Relaxed structures from a DFT study of these cases:
- Si on Hf's site with added H near the interface of amorphous HfO2 on amorphous InGaZnO4
- Si on Hf's site near the interface of amorphous HfO2 on amorphous InGaZnO4

They can include metastable forms and reference structures, such as a clean host or a free molecule. Learned potentials proposed many of the starting structures, and made any amorphous part.

A periodic cell (Ga20Hf40In20O160Zn20), relaxed in r2SCAN:
260
Lattice="11 0 0 0 11 0 0 0 26.3517" pbc="T T T"
O 8.031 1.048 0.027
O 6.218 8.372 0.087
In 1.852 9.278 0.33
O 5.296 0.059 0.433
O 4.527 5.683 0.424
O 3.601 8.255 0.648
Ga 0.956 4.332 0.717
O 10.389 5.525 0.744
Zn 5.325 2.009 1.011
In 9.642 2.146 0.969
O 0.339 7.889 1.11
O 7.721 9.823 1.511
Zn 7.06 7.502 1.645
O 7.268 5.445 1.695
O 1.922 5.405 1.935
In 9.774 9.545 1.888
In 4.939 9.602 1.856
O 0.811 10.276 1.855
In 1.936 1.045 1.962
O 0.817 2.848 1.976
Zn 7.375 0.625 2.12
O 3.728 2.157 2.165
Ga 9.095 5.521 2.186
In 3.759 6.594 2.201
O 6.73 2.451 2.317
O 8.891 7.478 2.262
Ga 0.79 6.799 2.542
O 9.298 3.668 2.624
O 9.348 0.829 2.668
O 5.444 7.783 2.792
O 3.26 10.469 2.822
Zn 3.042 3.774 2.896
Zn 6.296 4.226 2.976
O 2.118 7.886 3.105
O 4.568 4.928 3.431
O 5.907 10.899 3.395
O 10.529 5.942 3.593
Ga 1.67 9.65 3.618
Zn 4.282 0.96 3.73
In 0.153 3.844 3.8
Zn 8.245 2.512 3.944
O 10.422 9.284 3.944
O 1.236 0.674 4.082
O 2.043 4.047 4.537
O 7.67 6.052 4.499
In 9.163 7.618 4.526
In 10.21 0.372 4.641
In 5.808 7.28 4.809
Ga 6.857 10.428 4.88
O 6.777 3.356 4.989
O 3.692 6.889 4.973
O 7.346 8.71 4.973
O 10.142 2.707 5.192
O 8.18 0.732 5.261
O 3.748 1.795 5.361
O 2.119 9.534 5.447
In 3.688 4.86 5.525
Ga 7.269 4.895 5.875
Zn 5.43 2.236 6.049
In 2.014 0.739 6.101
Ga 2.998 8.082 6.151
O 5.969 0.11 6.358
O 5.651 5.682 6.351
O 9.912 7.603 6.491
O 10.968 10.835 6.548
O 4.744 8.546 6.764
Zn 0.355 8.908 6.824
Ga 10.563 3.186 6.939
Ga 7.705 0.991 7.131
O 8.381 4.953 7.328
O 1.785 7.589 7.423
O 3.186 4.609 7.528
O 0.046 4.88 7.468
Ga 4.833 10.221 7.524
O 0.936 2.057 7.599
Ga 9.727 6.21 7.632
O 6.416 2.266 7.704
O 3.118 10.893 7.743
O 9.163 2.248 7.791
Zn 5.541 7.038 7.784
Zn 1.687 5.767 8.1
O 8.445 10.686 8.196
In 10.368 0.555 8.535
O 7.143 7.357 8.779
In 7.759 3.553 8.85
O 0.479 9.689 8.911
Ga 4.291 4.633 9.02
Zn 1.935 2.579 9.108
O 5.682 10.501 9.123
Ga 2.259 10.214 9.249
O 4.385 6.556 9.305
Zn 5.44 1.565 9.444
O 10.105 6.815 9.399
In 7.478 9.266 9.383
O 6.091 4.644 9.491
O 3.82 2.88 9.568
O 3.486 9.082 9.976
O 2.129 5.725 10.081
Ga 10.741 8.479 10.125
O 1.947 0.697 10.28
O 7.151 2.075 10.296
Ga 2.995 7.344 10.516
O 10.043 1.155 10.618
O 8.841 4.12 10.61
In 6.186 6.569 10.579
O 9.147 9.208 10.742
O 1.139 3.136 10.858
Ga 9.453 5.842 10.856
Ga 4.808 10.031 11.022
O 4.889 0.873 11.244
O 1.223 8.084 11.153
O 6.285 8.817 11.211
In 8.149 0.645 11.411
In 3.221 2.03 11.535
Ga 1.591 4.807 11.59
Zn 0.633 0.429 11.7
O 8.056 6.675 11.679
In 10.238 3.049 11.821
Zn 6.843 3.354 11.758
O 10.801 5.288 11.98
O 4.224 6.957 11.958
O 3.202 4.043 12.225
O 6.028 4.995 12.246
In 8.444 8.497 12.726
O 4.087 9.683 12.709
O 0.026 9.934 12.665
Ga 4.305 5.333 12.809
O 7.505 2.061 13.028
Ga 0.794 8.287 13.01
O 8.01 10.505 13.135
O 2.291 1.108 13.183
Zn 5.279 8.302 13.19
O 10.504 1.666 13.364
O 1.686 6.576 13.364
Zn 7.282 5.921 13.524
O 10.162 7.516 13.614
O 0.808 3.909 13.75
O 8.931 4.909 13.97
Zn 3.037 10.443 14.024
Zn 10.054 10.774 14.024
O 6.932 7.786 14.112
Hf 10.87 5.624 14.213
Hf 1.227 2.164 14.539
O 3.87 5.4 14.607
Hf 7.296 0.864 14.652
O 1.703 8.86 14.664
O 6.387 4.656 14.901
Hf 2.728 7.086 15.08
O 4.47 8.05 15.055
O 5.533 1.954 15.387
O 0.483 0.314 15.459
O 2.874 2.898 15.591
Hf 4.704 3.809 15.593
O 6.051 10.48 15.551
O 8.847 10.834 15.565
Hf 8.111 4.173 15.707
O 8.348 2.244 15.799
O 1.227 5.945 15.871
O 3.057 10.84 15.927
O 9.956 4.969 16.097
Hf 5.932 8.581 16.256
O 0.469 2.642 16.468
Hf 9.957 1.21 16.637
Hf 1.32 9.824 16.646
Hf 4.742 0.572 16.789
O 7.658 7.914 17.017
O 2.472 7.91 17.076
O 10.775 8.242 17.142
O 7.404 4.78 17.443
O 4.421 3.994 17.504
O 10.384 5.061 17.464
Hf 2.173 3.208 17.557
Hf 0.844 6.647 17.73
O 5.161 7.286 17.745
O 4.99 9.796 17.824
O 10.538 10.68 17.841
O 6.005 1.397 18.188
O 3.441 1.718 18.153
Hf 9.084 8.844 18.162
O 9.475 2.054 18.415
Hf 6.812 6.327 18.431
O 2.205 10.216 18.38
O 2.046 5.014 18.557
O 8.062 10.503 18.729
Hf 3.65 8.501 18.858
O 1.129 2.341 19.056
Hf 5.292 3.157 19.231
Hf 10.368 3.701 19.318
O 8.365 7.245 19.339
O 10.83 5.978 19.464
O 1.76 7.669 19.581
Hf 9.855 0.438 19.73
O 5.855 5.173 19.728
Hf 2.669 0.74 19.804
O 10.119 9.107 19.935
Hf 6.621 0.439 19.964
O 6.999 2.503 20.234
O 8.788 4.609 20.204
O 4.707 1.333 20.415
Hf 1.648 5.713 20.501
O 4.429 7.503 20.486
O 3.395 9.901 20.463
O 0.71 0.137 20.671
O 9.906 2.255 20.841
O 4.107 3.809 20.759
O 0.602 4.101 20.981
Hf 9.452 6.43 20.956
O 8.361 0.265 21.11
Hf 0.801 9.076 21.089
O 6.236 9.88 21.383
O 2.443 1.903 21.516
Hf 4.832 5.681 21.582
Hf 7.888 3.518 21.772
O 0.331 7 21.768
O 8.254 7.72 21.937
Hf 0.575 2.218 22.002
O 2.764 5.997 22.084
O 6.712 5.165 22.194
Hf 4.388 9.185 22.194
Hf 4.296 2.321 22.37
Hf 8.121 9.689 22.424
O 2.273 8.709 22.492
O 10.312 9.5 22.573
O 9.117 5.281 22.681
O 4.237 0.167 22.807
O 6.376 2.449 22.835
O 5.277 7.33 22.972
O 4.331 4.261 23.21
O 8.933 2.767 23.366
O 0.757 0.768 23.508
Hf 7.362 6.663 23.518
Hf 1.705 7.035 23.524
O 0.625 3.361 23.617
O 8.67 10.974 24.032
O 7.318 8.72 24.069
O 3.425 2.062 24.311
Hf 9.841 4.374 24.434
O 4.135 9.191 24.436
Hf 10.552 10.384 24.45
O 0.252 6.007 24.545
O 6.256 0.317 24.558
Hf 7.416 2.021 24.62
O 3.108 6.331 24.72
Hf 4.255 0.168 24.861
O 6.032 5.825 24.866
O 0.793 8.601 24.894
O 8.692 6.308 25.044
Hf 1.356 1.991 25.077
Hf 4.098 4.345 25.188
Hf 4.756 7.41 25.34
O 8.308 3.655 25.62
O 5.675 3.063 25.727
Hf 10.292 7.242 25.844
Hf 7.397 10.018 25.779
O 10.845 3.246 25.942
O 9.418 9.178 25.895
O 10.929 0.727 25.963
O 2.366 3.674 26.015
O 2.512 0.316 26.095
Zn 6.861 4.774 26.308

A periodic cell (Ga20HHf39In20O160SiZn20, charge +1), relaxed in r2SCAN:
261
Lattice="11 0 0 0 11 0 0 0 26.3517" pbc="T T T"
O 7.864 1.002 0.063
O 6.031 8.377 0.107
In 1.706 9.296 0.227
O 4.351 5.691 0.439
O 5.156 0.078 0.467
Ga 0.881 4.313 0.715
O 3.418 8.252 0.675
In 9.516 2.15 0.876
O 10.376 5.569 0.881
Zn 5.21 2.01 0.997
O 0.206 7.943 1.123
O 7.618 9.754 1.542
Zn 6.974 7.506 1.6
O 7.179 5.432 1.68
In 4.82 9.563 1.82
In 1.881 1.035 1.899
In 9.693 9.553 1.854
O 0.737 10.289 1.85
Zn 7.249 0.588 2.049
O 0.752 2.835 1.991
O 1.833 5.355 1.995
O 3.649 2.153 2.208
Ga 8.994 5.511 2.234
In 3.622 6.598 2.2
O 6.608 2.429 2.346
O 8.788 7.454 2.306
Ga 0.651 6.766 2.485
O 9.22 3.665 2.642
O 9.234 0.874 2.65
O 5.341 7.747 2.783
O 3.191 10.444 2.85
Zn 2.939 3.771 2.909
Zn 6.161 4.221 2.856
O 1.978 7.827 3.154
O 5.84 10.871 3.395
O 4.498 4.896 3.472
O 10.451 5.933 3.647
Ga 1.596 9.622 3.586
Zn 4.218 0.938 3.724
Zn 8.119 2.458 3.812
In 0.097 3.849 3.784
O 10.328 9.32 3.933
O 1.22 0.643 4.098
O 7.647 6.016 4.516
In 9.112 7.626 4.506
In 10.192 0.412 4.596
O 1.985 4.003 4.603
In 5.768 7.2 4.745
Ga 6.839 10.401 4.837
O 6.788 3.273 5.042
O 3.651 6.827 4.998
O 7.277 8.669 4.995
O 8.18 0.691 5.243
O 10.213 2.67 5.223
O 3.737 1.765 5.398
O 2.03 9.465 5.459
In 3.649 4.804 5.551
Ga 7.265 4.834 5.869
Zn 5.446 2.177 6.044
In 1.999 0.693 6.099
Ga 2.972 8.044 6.144
O 5.98 0.137 6.313
O 5.633 5.606 6.325
O 9.927 7.59 6.452
O 10.955 10.829 6.534
O 4.732 8.537 6.682
Zn 0.372 8.893 6.754
Ga 10.641 3.137 6.952
Ga 7.754 1.014 7.086
O 8.351 4.947 7.36
Ga 4.862 10.2 7.447
O 0.068 4.852 7.458
O 1.803 7.527 7.464
O 3.25 4.497 7.588
Ga 9.745 6.185 7.574
O 0.999 2.005 7.655
O 6.462 2.272 7.717
Zn 5.579 7.042 7.661
O 3.14 10.825 7.727
O 9.196 2.244 7.784
Zn 1.748 5.681 8.054
O 8.491 10.698 8.154
In 10.415 0.533 8.503
O 7.213 7.334 8.63
In 7.785 3.535 8.894
O 0.591 9.71 8.93
O 5.772 10.445 8.992
Zn 2.011 2.473 9.207
Ga 4.257 4.616 9.185
O 4.478 6.561 9.171
In 7.558 9.238 9.247
O 10.161 6.82 9.309
Ga 2.385 10.142 9.284
Zn 5.584 1.413 9.412
O 3.938 2.766 9.651
O 6.091 4.571 9.856
O 3.626 9.015 10.014
O 2.478 5.459 10.116
Ga 10.866 8.431 10.084
O 7.234 2.008 10.307
O 2.205 0.642 10.35
O 10.107 1.055 10.547
In 6.286 6.655 10.47
Ga 3.14 7.236 10.481
O 8.943 4.064 10.609
O 9.246 9.167 10.676
O 0.974 3.089 10.75
Ga 9.546 5.793 10.751
O 1.387 7.991 11.044
O 6.473 8.787 11.074
Ga 4.924 9.826 11.16
O 5.234 0.627 11.286
In 8.276 0.563 11.372
Ga 1.593 4.616 11.531
Zn 0.712 0.523 11.569
In 3.604 1.793 11.565
O 8.101 6.541 11.584
Zn 7.046 3.336 11.754
O 10.986 5.592 11.812
O 4.499 6.703 11.803
In 10.183 3.036 12.104
O 3.26 3.764 12.428
In 8.559 8.52 12.643
O 0.298 9.968 12.601
Ga 4.375 5.186 12.791
O 4.171 9.394 12.803
O 8.291 2.144 12.854
O 6.075 4.431 13.002
Ga 1.07 8.35 12.957
O 7.947 10.52 13.114
O 0.364 1.649 13.206
O 3.027 1.071 13.427
O 0.983 4.101 13.358
Zn 7.518 5.796 13.44
O 1.956 6.731 13.409
O 10.335 7.622 13.492
Zn 5.461 8.242 13.516
O 9.262 4.62 13.684
O 7.161 7.615 13.857
Hf 0.089 5.798 14.018
Hf 2.026 2.608 14.186
Zn 10.918 10.943 14.17
Zn 3.319 10.307 14.303
Hf 7.774 0.978 14.639
O 4.224 5.56 14.606
O 1.865 8.873 14.782
O 6.107 2.261 15.08
Si 8.895 4.353 15.316
Hf 2.91 7.133 15.269
O 4.665 8.155 15.331
O 9.429 0.289 15.396
Hf 5.462 4.141 15.376
O 7.359 4.928 15.396
O 9.007 2.777 15.668
O 3.597 2.955 15.688
O 1.49 5.633 15.667
O 0.981 0.146 15.781
O 0.961 2.683 15.821
O 9.966 5.484 15.844
O 6.551 10.833 15.823
O 3.985 10.641 16.098
Hf 4.925 1.278 16.508
Hf 10.544 1.445 16.724
Hf 5.719 9.135 16.744
Hf 1.065 9.479 16.863
O 7.359 7.998 16.969
O 2.259 7.684 17.142
O 10.584 7.942 17.066
O 5.496 4.339 17.332
Hf 2.037 3.3 17.448
Hf 0.424 6.077 17.359
H 7.8 3.712 17.571
O 0.04 3.984 17.669
O 10.443 10.46 17.826
O 4.964 7.399 17.91
O 8.155 4.5 18.002
O 6.062 1.486 18.104
Hf 8.933 8.634 18.142
O 3.618 2.193 18.198
Hf 6.58 6.147 18.174
O 1.156 1.72 18.338
O 9.342 1.853 18.301
O 2.286 10.102 18.272
O 2.123 5.138 18.471
O 5.106 9.891 18.587
O 7.921 10.291 18.646
Hf 3.479 8.42 19.018
Hf 5.281 3.2 19.219
O 8.067 7.069 19.197
Hf 9.826 3.682 19.258
O 10.55 5.951 19.254
Hf 9.61 0.31 19.62
Hf 2.618 0.707 19.602
O 5.737 5.311 19.734
O 1.628 7.724 19.734
Hf 6.311 0.147 19.806
O 9.935 8.755 19.978
O 6.873 2.567 20.242
Hf 1.364 5.698 20.332
O 4.602 1.237 20.354
O 0.498 0.071 20.524
O 8.67 4.712 20.531
O 0.49 3.904 20.63
O 3.001 9.888 20.596
O 9.735 2.116 20.727
O 4.222 7.556 20.689
O 4.122 3.774 20.778
Hf 9.235 6.625 20.894
O 8.093 0.127 20.972
Hf 0.729 9.06 21.053
O 2.281 1.871 21.28
O 5.981 9.837 21.475
Hf 4.621 5.683 21.609
O 0.124 6.89 21.73
Hf 0.407 2.146 21.832
Hf 7.568 3.576 21.816
O 7.91 7.749 21.884
O 2.505 5.85 21.964
Hf 4.119 2.275 22.305
O 6.464 5.186 22.286
Hf 4.152 9.164 22.261
Hf 7.891 9.709 22.418
O 2.046 8.614 22.584
O 10.074 9.485 22.555
O 4.031 0.174 22.825
O 6.142 2.399 22.895
O 8.881 5.493 22.868
O 5.058 7.344 23.113
O 4.119 4.235 23.206
O 8.711 2.801 23.301
O 0.62 0.741 23.43
Hf 1.507 6.885 23.435
O 0.397 3.327 23.483
Hf 7.221 6.669 23.577
O 8.504 0.032 24.023
O 7.24 8.698 24.129
O 3.236 2.06 24.265
Hf 9.695 4.341 24.354
Hf 10.396 10.367 24.371
O 3.915 9.225 24.511
O 6.109 0.244 24.563
Hf 7.276 1.944 24.59
O 0.063 5.969 24.583
O 2.932 6.291 24.69
Hf 4.108 0.197 24.86
O 5.862 5.782 24.894
O 0.594 8.578 24.882
Hf 1.195 2.016 24.981
Hf 4.001 4.312 25.174
O 8.467 6.311 25.268
Hf 4.552 7.382 25.326
O 8.243 3.547 25.648
O 5.558 3.018 25.717
Hf 7.268 9.975 25.79
O 10.773 0.768 25.896
O 10.759 3.303 25.921
Hf 10.144 7.228 25.871
O 9.293 9.207 25.918
O 2.263 3.64 26.007
O 2.364 0.358 26.11
Zn 6.883 4.815 26.234

A periodic cell (Ga20HHf39In20O160SiZn20, net moment 1 μB), relaxed in r2SCAN:
261
Lattice="11 0 0 0 11 0 0 0 26.3517" pbc="T T T"
O 7.861 0.996 0.035
O 6.037 8.365 0.086
In 1.709 9.278 0.228
O 5.143 0.071 0.445
O 4.35 5.677 0.416
Ga 0.854 4.304 0.709
O 3.43 8.24 0.655
O 10.334 5.54 0.84
In 9.501 2.147 0.884
Zn 5.207 2.002 1.006
O 0.223 7.913 1.103
O 7.606 9.759 1.514
Zn 6.977 7.513 1.607
O 7.171 5.434 1.69
In 4.822 9.565 1.815
O 0.736 10.276 1.827
In 1.866 1.03 1.907
In 9.688 9.565 1.853
Zn 7.256 0.587 2.05
O 0.73 2.829 1.978
O 1.826 5.356 1.965
O 3.639 2.149 2.197
Ga 8.989 5.511 2.236
In 3.635 6.586 2.198
O 6.63 2.432 2.312
O 8.803 7.466 2.27
Ga 0.67 6.771 2.49
O 9.254 0.833 2.617
O 9.215 3.657 2.65
O 5.346 7.755 2.773
O 3.187 10.438 2.831
Zn 2.947 3.767 2.918
Zn 6.188 4.212 2.924
O 1.995 7.833 3.139
O 4.492 4.908 3.449
O 5.835 10.879 3.381
O 10.452 5.935 3.622
Ga 1.595 9.622 3.596
Zn 4.201 0.926 3.73
Zn 8.124 2.454 3.832
In 0.101 3.849 3.79
O 10.352 9.321 3.919
O 1.229 0.635 4.085
O 7.661 6.044 4.488
In 9.13 7.639 4.506
In 10.203 0.414 4.606
O 1.992 4.034 4.592
In 5.777 7.247 4.756
Ga 6.838 10.434 4.835
O 6.751 3.336 4.98
O 3.659 6.851 4.998
O 7.302 8.706 4.959
O 8.175 0.747 5.205
O 10.233 2.663 5.226
O 3.729 1.765 5.39
O 2.047 9.472 5.462
In 3.666 4.828 5.556
Ga 7.276 4.868 5.851
Zn 5.43 2.212 6.049
In 2.008 0.689 6.124
Ga 2.997 8.063 6.166
O 5.988 0.166 6.31
O 5.658 5.658 6.318
O 9.962 7.598 6.438
O 10.969 10.847 6.534
O 4.765 8.565 6.676
Zn 0.391 8.912 6.785
Ga 10.669 3.136 6.961
Ga 7.771 1.044 7.08
O 8.368 4.973 7.332
O 0.1 4.862 7.423
O 1.83 7.544 7.486
Ga 4.895 10.22 7.473
O 3.285 4.526 7.598
Ga 9.774 6.193 7.567
O 1.017 2.008 7.683
O 6.485 2.32 7.684
Zn 5.62 7.078 7.676
O 9.212 2.262 7.786
O 3.165 10.825 7.751
Zn 1.768 5.69 8.055
O 8.524 10.69 8.081
In 10.414 0.546 8.533
O 7.245 7.385 8.647
In 7.804 3.584 8.882
O 0.625 9.732 8.925
O 5.827 10.492 9.002
Ga 4.267 4.641 9.216
O 4.52 6.603 9.184
Zn 2.014 2.48 9.256
O 10.193 6.807 9.294
In 7.624 9.282 9.287
Ga 2.417 10.16 9.329
Zn 5.595 1.452 9.401
O 3.96 2.765 9.656
O 6.097 4.6 9.906
Ga 10.92 8.402 10.05
O 3.703 9.06 10.047
O 2.559 5.463 10.136
O 7.216 2.095 10.297
O 2.227 0.665 10.396
In 6.336 6.68 10.481
Ga 3.199 7.268 10.492
O 10.048 1.064 10.586
O 8.971 4.111 10.572
O 9.325 9.136 10.685
O 0.935 3.134 10.759
Ga 9.588 5.819 10.803
O 1.471 8.068 11.011
O 6.54 8.807 11.136
Ga 4.986 9.841 11.215
O 5.327 0.636 11.335
In 8.158 0.592 11.385
Ga 1.591 4.657 11.519
Zn 0.677 0.568 11.56
In 3.674 1.785 11.59
O 8.124 6.583 11.607
Zn 7.039 3.427 11.742
O 0.12 5.805 11.75
O 4.554 6.733 11.839
In 10.122 3.059 12.133
O 3.329 3.74 12.435
In 8.566 8.535 12.633
O 0.42 10.012 12.645
Ga 4.411 5.188 12.786
O 8.223 2.163 12.872
Ga 1.062 8.337 12.924
O 4.279 9.396 12.868
O 6.115 4.475 13.083
O 0.372 1.704 13.22
O 7.985 10.534 13.17
O 1.078 4.194 13.337
O 9.387 4.685 13.401
O 1.972 6.797 13.432
O 3.063 1.091 13.466
Zn 7.733 5.711 13.542
O 10.343 7.672 13.538
Zn 5.537 8.168 13.54
Hf 10.978 5.772 13.997
O 7.269 7.575 13.985
Hf 2.028 2.65 14.153
Zn 10.947 10.976 14.179
Zn 3.314 10.309 14.284
Hf 7.793 1.056 14.642
O 4.212 5.575 14.609
O 1.9 8.92 14.861
O 6.095 2.302 15.075
Hf 2.903 7.134 15.254
O 4.694 8.148 15.349
O 9.454 0.36 15.392
Hf 5.478 4.179 15.359
O 7.339 5.008 15.503
H 7.615 7.914 15.63
O 3.59 2.986 15.713
O 1.474 5.655 15.681
O 0.982 0.19 15.817
O 0.972 2.721 15.805
O 8.986 2.839 15.785
O 6.546 10.9 15.826
O 9.901 5.521 15.88
O 4.027 10.63 16.117
Si 8.716 4.399 16.211
Hf 4.918 1.328 16.489
O 7.513 8.19 16.592
Hf 10.542 1.508 16.715
Hf 5.642 9.254 16.713
Hf 1.109 9.498 16.842
O 10.638 7.969 17.036
O 2.351 7.708 17.177
Hf 0.421 6.084 17.335
Hf 2.05 3.314 17.427
O 5.485 4.292 17.357
O 0.023 3.981 17.65
O 8.336 4.583 17.795
O 10.425 10.454 17.841
O 5.151 7.437 17.903
O 6.029 1.456 18.102
Hf 9.014 8.715 18.098
O 3.606 2.183 18.198
Hf 6.568 6.041 18.198
O 1.159 1.742 18.338
O 9.359 1.867 18.329
O 2.295 10.121 18.279
O 2.11 5.138 18.472
O 5.067 9.89 18.604
O 7.891 10.285 18.625
O 8.046 7.156 19.043
Hf 3.486 8.419 19.01
Hf 5.272 3.156 19.22
Hf 9.801 3.709 19.243
O 10.542 5.962 19.239
Hf 9.595 0.345 19.625
Hf 2.6 0.721 19.594
O 5.755 5.264 19.744
O 1.62 7.731 19.73
Hf 6.299 0.141 19.809
O 9.935 8.728 19.945
O 6.875 2.536 20.232
Hf 1.348 5.711 20.323
O 4.588 1.232 20.355
O 8.543 4.761 20.397
O 0.468 0.084 20.516
O 0.449 3.922 20.616
O 2.978 9.875 20.594
O 4.208 7.52 20.661
O 9.674 2.163 20.766
O 4.109 3.765 20.773
Hf 9.216 6.649 20.803
O 8.083 0.11 20.963
Hf 0.728 9.063 21.049
O 2.26 1.881 21.28
O 5.968 9.824 21.466
Hf 4.598 5.661 21.625
O 0.091 6.896 21.708
Hf 0.385 2.169 21.835
Hf 7.601 3.564 21.804
O 7.897 7.729 21.839
O 2.48 5.839 21.962
Hf 4.109 2.269 22.303
O 6.446 5.153 22.275
Hf 4.139 9.158 22.255
Hf 7.886 9.689 22.409
O 10.067 9.473 22.528
O 2.034 8.607 22.576
O 4.016 0.165 22.812
O 8.871 5.414 22.782
O 6.14 2.408 22.867
O 5.045 7.321 23.087
O 4.099 4.231 23.204
O 8.696 2.787 23.33
O 0.599 0.738 23.409
Hf 1.488 6.878 23.433
O 0.39 3.331 23.477
Hf 7.221 6.635 23.538
O 8.494 10.994 24.008
O 7.228 8.668 24.102
O 3.227 2.052 24.256
Hf 9.658 4.356 24.372
Hf 10.388 10.353 24.361
O 6.099 0.243 24.542
O 3.923 9.214 24.486
Hf 7.244 1.959 24.598
O 0.054 5.959 24.57
O 2.923 6.292 24.676
Hf 4.096 0.189 24.855
O 5.873 5.782 24.881
O 0.587 8.563 24.87
Hf 1.175 2.001 24.971
Hf 3.97 4.306 25.175
O 8.493 6.273 25.182
Hf 4.562 7.373 25.314
O 5.533 3.009 25.706
O 8.205 3.561 25.659
Hf 7.263 9.969 25.768
O 10.76 0.745 25.873
O 10.734 3.279 25.904
Hf 10.137 7.221 25.867
O 9.282 9.184 25.898
O 2.234 3.636 25.989
O 2.353 0.345 26.088
Zn 6.826 4.801 26.265
